ordered Hf0.5Zr0.5O2 (Pc), Ga_Hf–Ga_Hf complex, ordered alloy
functional: HSE06
remark: the host may rearrange around Ga_Hf–Ga_Hf(+1); a lower state of Ga_Hf–Ga_Hf(+1) may be missing; the host may rearrange around Ga_Hf(+1)
binding energy (positive if they attract) (Ga_Hf(0) + Ga_Hf(+1) → Ga_Hf–Ga_Hf(+1)): 1.70 eV

β-gallium sesquioxide (C2/m), Ti_Ga–Cl_O complex
functional: r2SCAN
binding energy (positive if they attract) (Cl_O(+1) + Ti_Ga(+1) → Cl_O–Ti_Ga(+2)): -0.64 eV
binding energy (positive if they attract) (Cl_O(+1) + Ti_Ga(0) → Cl_O–Ti_Ga(+1)): -0.02 eV

monoclinic zirconium(IV) oxide, O_i–Cl_O complex
functional: PBE0
binding energy (positive if they attract) (Cl_O(+1) + O_i(0) → Cl_O–O_i(+1)): 0.26 eV
binding energy (positive if they attract) (Cl_O(+1) + O_i(-2) → Cl_O–O_i(-1)): 0.98 eV
binding energy (positive if they attract) (Cl_O(0) + O_i(-2) → Cl_O–O_i(-2)): 0.74 eV

monoclinic hafnium(IV) oxide (P21/c), Sr_Hf–N_O complex
functional: PBE0
remark: the host may rearrange around N_O–Sr_Hf(+4); N_O–Sr_Hf(+4) may not be converged; the host may rearrange around Sr_Hf(0)
binding energy (positive if they attract) (N_O(+4) + Sr_Hf(0) → N_O–Sr_Hf(+4)): 1.89 eV

A-lanthanum sesquioxide, Zr_La–Sr_La complex
functional: HSE06
binding energy (positive if they attract) (Sr_La(-1) + Zr_La(+1) → Sr_La–Zr_La(0)): 0.22 eV
binding energy (positive if they attract) (Sr_La(-1) + Zr_La(-1) → Sr_La–Zr_La(-2)): -0.04 eV

elemental silicon (Si), Na_i–Sn_Si complex
functional: HSE06
binding energy (positive if they attract) (Fermi level at the valence band's top): 0.11 eV
binding energy (positive if they attract) (Fermi level at mid-gap): 0.11 eV
binding energy (positive if they attract) (Fermi level at the conduction band's bottom): 0.11 eV
binding energy (positive if they attract) (between neutral defects): 0.11 eV

bixbyite diindium trioxide, Zn_In–Mg_In complex
functional: HSE06
binding energy (positive if they attract) (Mg_In(0) + Zn_In(0) → Mg_In–Zn_In(0)): 1.51 eV
binding energy (positive if they attract) (Mg_In(-1) + Zn_In(-1) → Mg_In–Zn_In(-2)): -0.37 eV

α-Al2O3 (R-3c), Ca on Al's site next to Ca on Al's site
functional: HSE06
remark: the host may rearrange around Ca_Al–Ca_Al(+2)
binding energy (positive if they attract) (Ca_Al(+1) + Ca_Al(+1) → Ca_Al–Ca_Al(+2)): 0.66 eV

zinc monoxide (ZnO), Sn_Zn–Sn_Zn complex
functional: r2SCAN
binding energy (positive if they attract) (Sn_Zn(+1) + Sn_Zn(+1) → Sn_Zn–Sn_Zn(+2)): -0.08 eV

4H-carborundum, P_C–Al_Si complex
functional: HSE06
binding energy (positive if they attract) (Fermi level at the valence band's top): 0.32 eV
binding energy (positive if they attract) (Fermi level at mid-gap): 0.49 eV
binding energy (positive if they attract) (Fermi level at the conduction band's bottom): 0.49 eV
binding energy (positive if they attract) (between neutral defects): 3.46 eV

alpha-quartz SiO2 (P3221), N on O's site next to N on O's site
functional: PBE0
binding energy (positive if they attract) (N_O(0) + N_O(+1) → N_O–N_O(+1)): 2.23 eV
binding energy (positive if they attract) (N_O(-1) + N_O(0) → N_O–N_O(-1)): 0.28 eV
binding energy (positive if they attract) (N_O(-1) + N_O(-1) → N_O–N_O(-2)): -0.84 eV

zirconium(IV) silicate (ZrSiO4) (I41/amd), N_O–La_Zr complex
functional: PBE0
binding energy (positive if they attract) (La_Zr(-1) + N_O(+2) → La_Zr–N_O(+1)): 0.75 eV
binding energy (positive if they attract) (La_Zr(-1) + N_O(+1) → La_Zr–N_O(0)): 0.42 eV
binding energy (positive if they attract) (La_Zr(-1) + N_O(0) → La_Zr–N_O(-1)): -0.19 eV
binding energy (positive if they attract) (La_Zr(-1) + N_O(-1) → La_Zr–N_O(-2)): -0.63 eV